orthorhombic NaLiPbBr4 (Imma) by r2SCAN+rVV10 shifted to the HSE06 gap => threshold energy for direct absorption of 1 per micrometer 4.29 eV, theoretical absorption edge offset above Eg 0.27 eV, threshold energy for direct absorption of 10 per micrometer 4.50 eV, direct absorption coefficient at 589 nm 0.00 per μm, theoretical maximum power conversion efficiency of a 0.5 μm thick solar cell from direct absorption 0.0 %
RbCaLaCl6 (P-31c) by r2SCAN+rVV10 shifted to the HSE06 gap => threshold energy for direct absorption of 1 per micrometer 6.82 eV, theoretical absorption edge offset above Eg 0.07 eV, threshold energy for direct absorption of 10 per micrometer 6.89 eV, direct absorption coefficient at 589 nm 0.00 per μm, theoretical maximum power conversion efficiency of a 0.5 μm thick solar cell from direct absorption 0.0 %
orthorhombic ZrSnO4 (Cmmm) by r2SCAN shifted to the HSE06 gap => threshold energy for direct absorption of 1 per micrometer 4.61 eV, theoretical absorption edge offset above Eg 0.71 eV, threshold energy for direct absorption of 10 per micrometer 6.28 eV, direct absorption coefficient at 589 nm 0.00 per μm, theoretical maximum power conversion efficiency of a 0.5 μm thick solar cell from direct absorption 0.0 %
triclinic NaCuCl3 (P-1) by r2SCAN+rVV10 shifted to the HSE06 gap => threshold energy for direct absorption of 1 per micrometer 2.94 eV, theoretical absorption edge offset above Eg 0.01 eV, threshold energy for direct absorption of 10 per micrometer 3.10 eV, direct absorption coefficient at 589 nm 0.00 per μm, theoretical maximum power conversion efficiency of a 0.5 μm thick solar cell from direct absorption 5.0 %